Calculated properties

MS-PBEl gives Ba4Te3Se (Im-3m) (remark: doubtful: the cell and its end members may not have kept one structure) an alloy formation enthalpy from the Pm-3m parent compounds BaTe and BaSe of 22.47 meV per atom.